Calculated properties

With PET-MAD-S 1.6 (machine-learned potential), we obtain for Fr2AgYBr2Cl4 (I4/mmm) a formation enthalpy of -2.07 eV per atom. With DFT-PBEsol, we obtain for Ca3Mg3Ge2O2 (Fmm2, #42) a DOS near EF (about ±0.4 eV) of 0.109 states/eV per atom, a Hill-averaged shear modulus GH of 48.18 GPa, a modulus of elasticity (Hill average) of 116.3 GPa, a highest Γ-point phonon frequency of the simulation cell of 426.9 cm^-1, a mixing energy relative to Ca3GeO and Mg3GeO in the Imma structure of 10.30 meV atom⁻¹ and a Poisson's ratio (Hill) of 0.208. With evGW@r2SCAN, we obtain for GaAl3P2As2 (Pmm2, #25) a calculated min. direct gap of 2.286 eV. With hybrid DFT (HSE06), we obtain for Sr2NiAl (R3m, #160) a formation enthalpy of -0.17 eV per atom. With hybrid DFT (HSE06), we obtain for In2Ga4NP4As (P1, #1) ((100) plane strained biaxially by +0.5%) a volume per atom of 20.7 Å^3/atom. With hybrid DFT (HSE06), we obtain for Ca3Li2Zn2P4 (P-3m1) a conduction-band effective mass of 0.21 mₑ. With GFN1-xTB (tight binding), we obtain for Ga2AlP2As (Cm, #8) (remark: without LO-TO splitting) a highest Γ-point phonon frequency of 389 cm^-1. With MACE-MPA-0 (machine-learned potential), we obtain for Ga4BAs5 (R3m, #160) (under uniaxial strain of +1% in the [11-20] direction) a lowest zone-center optical phonon frequency (negative if imaginary) of 43.76 cm^-1. Calculations on Cu4SSeTe2 (P3m1, #156) ((10-10) plane strained biaxially by +3%) with optB88-vdW yield a DOS near EF (about ±0.2 eV) of 0.750 states/eV per atom. Calculations on Ag2Al (Cmmm, #65) with vdW-DF2 yield a volume per atom of 18.8 Å^3/atom. With DFT (r2SCAN), we obtain for SrTiSb (I4/mmm) (+1% biaxial strain in the (110) plane, other dimensions held) a DOS near EF (about ±0.2 eV) of 0.957 states/eV per atom, an E_strain of 1.893 meV atom⁻¹ and an average in-plane normal stress (+ tensile, − compressive) of 1.068 GPa. Calculations on NiLa3O (Pm-3m) with SG4 (remark: without LO-TO splitting) yield a highest Γ-point phonon frequency of 411 cm^-1.